Formula & Space group & System & Method & Computed energy band gap [eV] & measured \\
\hline
Cu3VS3Te & R3m & - & r²SCAN & 0.9 & - \\
Sn2CuO3 & P2_1/m & - & HSE06 & 0.0 & - \\
C3H3BrN2S3 & P2_1/m & - & HSE06+D3(BJ) & 2.2 & - \\
CsCl-type TiRu & - & uniaxial strain ∥ [111]: -1% & SCAN+rVV10 & 0.0 & unstrained TiRu (B2, Pm-3m): band gap 0 eV (a metal, no gap) \\
Ti3GaN2 & P6_3/mmc & under 7.5 GPa & MGGAC & 0.0 & - \\
C4H5N3O2 & P1 & under 6 GPa & MN12-SX & 3.0 & - \\
CuBr3 & R-3m & on the lattice of AgBr3 & HSE06 & 0.8 & - \\
Ge3Sn8C & P3m1 & biaxially strained by +3% in the (0001) plane & HSE06 & 0.0 & - \\
BaAg2SiTeS2Se & P1 & - & HSE06 & 1.4 & - \\
SrLa2Nb2O9 & I4/mmm & - & PBEsol & 1.5 & - \\
C6Cl2N2S4 & P2_1/c & biaxially strained by -1.2% in the (001) plane & DD-PBE0 & 1.9 & - \\
alpha′-CoFe & - & uniaxial strain ∥ [001]: -0.8% & HSE12s & 0.0 & unstrained CoFe (phase not stated): band gap 0 eV (metallic, no gap) \\